Simulation summary

RPBE//rev-vdW-DF2 predicts that AlCl adsorbed on Mo(321) (remark: the same calculation in rev-vdW-DF2 missed its lab check on binding energies) has a harmonic free energy of adsorption at 10 Pa (200 °C) of -1.78 eV, a harmonic free energy of adsorption at 10 Pa (300 °C) of -1.53 eV and a harmonic free energy of adsorption at 10 Pa (400 °C) of -1.29 eV.

RPBE//rev-vdW-DF2 predicts that AlH2F/Ru(0001) (remark: the same calculation in rev-vdW-DF2 missed its lab check on binding energies) has a harmonic free energy of adsorption at 10 Pa (200 °C) of -1.68 eV, a harmonic free energy of adsorption at 10 Pa (300 °C) of -1.43 eV and a harmonic free energy of adsorption at 10 Pa (400 °C) of -1.18 eV.